In5 P1 S3 Sb2 (Pmm2) was studied in GGA-PBEsol, where its volume equals 30.9 Å³/atom.